DFT results

1. CoRhAs in Pnma, no. 62: r2SCAN meta-GGA density 10.13 g/cc, energy relative to the most stable decomposition products 115 meV atom⁻¹, cohesive energy 4.60 eV per atom, DOS at the Fermi level 0.52 per eV per atom
2. beta-AuSe, temperature: 300: Boltzmann equation in PET-OMAD, on a structure that the potential relaxed and DFT didn't MLIP-predicted mean relative line width of the phonon modes at 300 K from the Peierls-Boltzmann equation 0.97 %, relative coherence contribution to the lattice thermal conductivity at 300 K (BTE, machine-learned potential) 0.92 %, τ_4ph⁻¹/τ_tot⁻¹ for heat-carrying phonons at T = 300 K (machine-learned potential, Boltzmann equation) 16.0 %, mean free path above which phonons carry half of the heat at 300 K (Boltzmann transport, machine-learned potential) 19.8 nm
3. CuAu-ordered In0.5Al0.5As: HSEsol, of the electrons alone, at long wavelengths Δn 0.002, RI 3.087
4. LiBa2Sn6 in P-3m1: Eliashberg theory (on r2SCAN's linear response, with PBEsol's spin-orbit correction) r2SCAN electronic specific heat coefficient γ, including any spin-orbit correction 15.78 mJ/(mol K²), r2SCAN superconducting critical temperature from the anisotropic Eliashberg equations with any spin–orbit coupling (SOC) correction applied 4.3 K, λ 0.92, Tc from the isotropic Eliashberg equations using r2SCAN with any SOC correction applied 4.1 K, r2SCAN pairing gap variation over the Fermi surface, with spin-orbit correction if any 43 %, r2SCAN London penetration depth λL in the clean limit, including any SOC correction 64 nm
5. AgNiPd2O6 in C2/m: r2SCAN meta-GGA compression modulus 80 GPa
6. AgZnGaSe3 in Cm: r2SCAN+rVV10, harmonic min ω_opt(Γ) (r2SCAN, < 0 if imaginary) 32 cm-1, largest vibrational wavenumber at the Brillouin-zone centre (r2SCAN, LO shift omitted) 271 cm-1, ω_min at cell-doubling q-points (r2SCAN, negative if imaginary) 24 cm-1, frequency of the most unstable phonon mode from r2SCAN (negative, or 0 if all modes are stable) 0 cm-1, upper limit of the r2SCAN phonon spectrum 289 cm-1, average phonon frequency ⟨ω⟩ calculated with r2SCAN 145 cm-1
7. Li5BiO5 in C2/m: HSE06 hybrid DFT calculated minimum vertical gap between the valence and conduction bands 3.56 eV
8. Cu2ZnSiTe2S2 in P1, no. 1: r2SCAN meta-GGA shear modulus G 33 GPa, Young's modulus of elasticity 84 GPa
9. γ-Ni, (110) face: r2SCAN meta-GGA surface energy 2.5 J/m^2 [expt.: Ni (Fm-3m): mean surface energy 2.28 J/m² (solid-vapor surface)]
10. Cu2MgSnTe4 in I-42m, no. 121: phonons at Γ and the response to a field (r2SCAN+rVV10) static dielectric constant used in AMSET 13.6, effective polar optical phonon energy 24 meV
11. K2Ni3Se4 in Fddd, no. 70: r2SCAN+rVV10 r2SCAN-BTE κl ∥ a at 300 K 2.14 W/(m K), component of the lattice thermal conductivity tensor along b at 300 K (DFT-r2SCAN, BTE) 2.19 W/(m K), lattice thermal conductivity κL in the c direction at 300 K from the phonon BTE with the r2SCAN functional 0.56 W/(m K), mean free path above which phonons carry half of the heat at 300 K (Boltzmann transport, r²SCAN) 14.4 nm, κL (avg., isotopically pure, 300 K, r2SCAN-BTE) 1.66 W/(m K), relative weight of four-phonon processes in the scattering of heat-conducting phonons at 300 K (r2SCAN Boltzmann transport) 12.2 %
12. orthorhombic PtSi: r2SCAN meta-GGA wavenumber of the lowest optical phonon at the Γ point -29 cm-1, ω_max(Γ) without LO-TO splitting 411 cm-1
13. Cu3AsSe4 in I-42m: r2SCAN+rVV10 electron mean free path–resistivity product λρ_0 51.4 10⁻¹⁶ Ω m², ρλ figure of merit along the optimum axis 48.3 10⁻¹⁶ Ω m², worst-axis ρλ product 58.8 10⁻¹⁶ Ω m², current spin polarisation (positive for majority spin) 0.00 %
14. HfZrN2 in R-3m, (10-17) surface: DFT (PBEsol) surface energy 2.2 J/m^2
15. Pr3GaO6 in Cmc21: r2SCAN+rVV10 ΔHf -3.3 eV per atom
16. chalcopyrite MgSnP2: r2SCAN+rVV10 r2SCAN-BTE κl ∥ a at 300 K 17.92 W/(m K), component of the lattice thermal conductivity tensor along b at 300 K (DFT-r2SCAN, BTE) 17.92 W/(m K), lattice thermal conductivity κL in the c direction at 300 K from the phonon BTE with the r2SCAN functional 20.36 W/(m K), mean free path above which phonons carry half of the heat at 300 K (Boltzmann transport, r²SCAN) 240.0 nm, κL (avg., isotopically pure, 300 K, r2SCAN-BTE) 19.77 W/(m K), relative weight of four-phonon processes in the scattering of heat-conducting phonons at 300 K (r2SCAN Boltzmann transport) 8.0 %